{"formula": "As1 Mg1 Na1", "sg": "P4/nmm, No. 129", "case": "(001) plane strained biaxially by -2%", "xc": "HSE06@PBE", "computed min. direct gap [eV]": 1.809}
{"formula": "K2S", "sg": "Fm-3m", "case": "at 6 GPa", "xc": "GW (G0W0@PBE)", "computed min. direct gap [eV]": 5.162}
{"formula": "K1 Sc1 Te2", "sg": "R-3m, No. 166", "xc": "LAK", "computed min. direct gap [eV]": 1.771}
{"formula": "MgAl2O4 spinel", "sg": "Fd-3m", "xc": "DFT-PBEsol", "computed min. direct gap [eV]": 5.224}
{"formula": "GaAlPSb", "sg": "Pmm2", "case": "-2.4% uniaxial strain along [010]", "xc": "hybrid DFT (HSE06)", "computed min. direct gap [eV]": 0.912}
{"formula": "KCaF3", "sg": "Pm-3m", "xc": "HSE06@PBE", "computed min. direct gap [eV]": 8.641, "experiment": "KCaF3 (Pnma): band gap = 10.86 eV"}
{"formula": "Ge1 Hf1 Ni1", "sg": "F-43m, No. 216", "case": "(001) plane strained biaxially by -1.2%", "xc": "HSE03", "remark": "doubtful: the run may have ended in a false, metastable or unconverged electronic or spin state", "computed min. direct gap [eV]": 1.463}
{"formula": "carborundum", "sg": "P-6m2, No. 187", "case": "-1.5% biaxial strain parallel to (0001), zero out-of-plane strain", "xc": "hybrid DFT (HSE06)", "computed min. direct gap [eV]": 2.797, "experiment": "unstrained SiC (cubic, F-43m): smallest direct gap = 6.0 eV (300 K)"}